First-principles data

Calculations on HfTiSiGeO8 (I-4m2) with HSEsol (remark: doubtful: it includes the strain energy of another functional's geometry) yield a ΔH_mix relative to HfTiSi2O8 (I-4m2) and HfTiGe2O8 (I-4m2) of -4.968 meV per atom.